DFT results

Task: estimate the r2SCAN+SOC result for a (1 0 0)-oriented surface of LaRhPF [P4/nmm, #129] (3.9 Å thick film).
Answer: calculated bandgap 0.0 eV

Q: What does PBEsol+SOC give for Mg2Pt2ZnIn [P-4m2, #115] (remark: doubtful: it includes the strain energy of another functional's geometry)?
A: The mixing energy relative to MgPtIn and MgPtZn in the F-43m structure is 22.11 meV per atom.

Task: estimate the r²SCAN result for a tellurium atom occupying a niobium lattice site (Te_Nb) in ferroelectric lithium metaniobate [R3c, #161] (7.14% Te doping).
Answer: a-axis length 5.141 Å, c lattice constant 13.90 Å, average of the 6 shortest interatomic distances from the doping site 2.046 Å and per-atom volume change ΔV/V0 0.272 %

Task: estimate the HISS result for Ca2NiAgC [P4/mmm, #123].
Answer: near-Fermi-level density of states (DOS, window half-width ≈ 0.4 eV) 0.302 states/eV per atom, Voigt–Reuss–Hill shear modulus 39.17 GPa, Young's modulus (Voigt–Reuss–Hill average) 98.88 GPa, c11 127.8 GPa, c12 21.29 GPa and c13 20.39 GPa

Q: What does r²SCAN give for a (1 0 1)-oriented surface of Ti2Co2Pd [P4/mbm, #127] (9.3 Å thick film)?
A: The work function Φ is 3.9 eV.

Q: What does HSE give for B2 SmRh?
A: The calculated bandgap is 0.0 eV.

Task: estimate the r²SCAN result for a neutral gold monovacancy (V_Au) (4-fold site) in Y2PdAu3Ga4 [P-4m2, #115] (supercell of 30 atoms).
Answer: average outward displacement of the defect's nearest neighbors -0.529 Å and maximum atomic displacement in the host lattice 0.537 Å

Task: estimate the HSE result for a (1 0 0)-oriented surface of paramontroseite vanadium(IV) oxide (9.3 Å thick film) (remark: doubtful: it includes the strain energy of another functional's geometry).
Answer: specific surface energy 0.6 J/m^2

Q: What does r²SCAN give for a neutral tin monovacancy (V_Sn) in Y5Ni2Sn [Fmmm, #69] (supercell of 32 atoms)?
A: The average outward displacement of the defect's nearest neighbors is 0.024 Å and the maximum atomic displacement in the host lattice is 0.118 Å.

Task: estimate the r²SCAN result for a (1 1 0)-oriented surface of MgRh2In [Fm-3m, #225] (6.6 Å thick film).
Answer: work function Φ 4.5 eV

Task: estimate the r²SCAN result for Zn substituting for Fe in FeAl3Si2 [Pbcn] (1 in 4).
Answer: a-axis length 6.021 Å, unit-cell edge length b 6.011 Å, c lattice constant 9.736 Å, average of the 10 shortest interatomic distances from the doping site 2.624 Å and per-atom volume change ΔV/V0 3.262 %

Task: estimate the MS0 result for a (1 0 0)-oriented surface of BeTl2SiTe4 [I-42m, #121] (8.3 Å thick film).
Answer: CBM depth below vacuum 4.9 eV

Q: What does optB86b-vdW give for neutral sulfur on the tellurium site (S_Te) (next to 1 S, 3 Sb and 2 Te) in InSb3S2Te4 [P1, #1] (30-atom cell, chemical potentials of the pure elements) (remark: doubtful: it includes the strain energy of another functional's geometry)?
A: The E_form is -0.2 eV.

Q: What does PET-OMat-S (machine-learned potential) give for a neutral Ni-on-Ru antisite in RuNiCu2Al4 [Amm2] (32-atom cell, from the pure elements)?
A: The E_form is 0.4 eV.

Q: What does r²SCAN give for a neutral iridium monovacancy (V_Ir) in Sc4Ir2Pt [R-3m, #166] (supercell of 28 atoms)?
A: The near-Fermi-level density of states (DOS, window half-width ≈ 0.4 eV) is 0.504 states/eV per atom.

Task: estimate the revTPSS result for a (1 0 0)-oriented surface of Ag2SiSe3 [Cmc21, #36] (18.0 Å thick film).
Answer: ionisation energy 5.4 eV